DFT results

We ran PBEsol ΔSCF on r2SCAN+rVV10 geometries on a Ru atom (bonded to 7 C, and to 2 Al and 2 Ru of the surface) of intact adsorbed Ru(EtCp)2 on bare RuAl (110) substrate (adsorbate coverage of 1.00 per nm²) (remark: not checked against measurements; partly dissociated, with a bond stretched by over 18%; at best metastable, as a reacted form is lower; less sure for a transition metal in a compound) and found that its core-level Ru 3d5/2 binding-energy shift (relative to Ru bonded to 10 C in gaseous Ru(EtCp)2, after adding the adsorbate-free surface's work function) is -0.99 eV.